lutetium osmium silicide Lu3Os4Si13 in Pm-3n by r2SCAN meta-GGA => formation energy -0.4 eV per atom
zinc manganese selenide ZnMnSe2 in P3m1 by r2SCAN meta-GGA => formation energy -0.9 eV per atom
cerium palladium antimonide Ce2Pd9Sb3 in Cmcm by r2SCAN meta-GGA => formation energy -0.7 eV per atom
sodium silver fluoride NaAg3F6 in Amm2 by r2SCAN meta-GGA => formation energy -1.6 eV per atom
hafnium tantalum nitride Hf3TaN in Pmn21 by r2SCAN meta-GGA => formation energy -0.8 eV per atom
Ba3Ca2Mg7 intermetallic in R-3m by r2SCAN meta-GGA => formation energy 0.0 eV per atom
lead bismuth selenide Pb3Bi2Se6 in R-3m by r2SCAN+rVV10 => formation energy -0.6 eV per atom
Ca2CuN in Cmcm by r2SCAN meta-GGA => formation energy -0.6 eV per atom
Mg2MnRh3 intermetallic in Cmmm by r2SCAN meta-GGA => formation energy -0.5 eV per atom
Zr4PtCu intermetallic in P4/mmm by r2SCAN meta-GGA => formation energy -0.4 eV per atom
Zr6RuCl15 in Im-3m by r2SCAN+rVV10 => formation energy -2.0 eV per atom
Cs4Ac3BiS8 in R-3m by r2SCAN+rVV10 => formation energy -1.9 eV per atom